(0001)-oriented wurtzite-phase ZnO, surface-hydroxylated to 5.6 bridging OH groups/nm², surface Zn atom (bonded to 3 O, and to Cl of the adsorbate; 1.4 Å below the adsorbate-free surface's top heavy atom) beside the adsorbed product of the step O-H* + AlCl3 → O-AlCl2* + HCl, coverage 0.92 per nm² by HSE06 ΔSCF on r2SCAN+rVV10 geometries (remark: its lab check passed, but had no case like this; the slab has an unscreened polarization field; the slab's own field lowers the top's lines by roughly 0.2 eV against the substrate's; its calibration, in a metal, may not carry over; the product may have lower forms) -> Zn 2p3/2 BE (vs. E_vac of the adsorbate-free surface, one-point calibration to experiment) 1024.55 eV
clean amorphous InGaZnO4, surface Zn atom (bonded to 3 O, and to C of the adsorbate; 1.7 Å below the adsorbate-free surface's top heavy atom) beside reacted AlMe3 (split into C2H6Al (on O and Zn) and CH3 (on In)), coverage 0.86 per nm² by HSE06 ΔSCF on r2SCAN+rVV10 geometries (remark: its lab check passed, but had no case like this; one small patch, and a learned potential made the glass; its calibration, in a metal, may not carry over; other products may be lower) -> Zn 2p3/2 BE (vs. E_vac of the adsorbate-free surface, one-point calibration to experiment) 1028.16 eV